Computed values

Compound & Case & Functional & Remark & Vertical level above valence band of monoclinic ZrO2 (charge -1 to 0) [eV] & Relaxation energy after the vertical transition (charge -1 to 0) [eV] & Mass-weighted displacement ΔQ between the charge states (0/-1) [amu^½ Å] \\
\hline
interstitial O near the interface of monoclinic ZrO2(001) on amorphous SiO2 & 3.6 Å into the monoclinic ZrO2 from interface 1, bonded to 1 O + 3 Zr at charge +2, bonded to 3 Zr at charge -2 & HSE06 & one site in one model; a metastable level; the defect moves or rebonds away from this site; its depth differs with its charge; this method missed its lab check; includes rebonding & 0.06 & 2.66 & 12.7 \\